Compound, Functional, Remark, Stretched Mo-P bond length in the TS geometry (bond breaking) [angstrom], "q_ads(TS), net Bader charge [e]", ZPE difference between transition state and initial state [eV]
MoP(PF3)* dissociation to Mo(PF3)* and P* on the Mo/N termination of β-Mo2N(001), rev-vdW-DF2, "the saddle has no imaginary mode on a rigid slab; the barrier may be too low, as DFT didn't follow the whole path", 3.30, -0.87, 0.00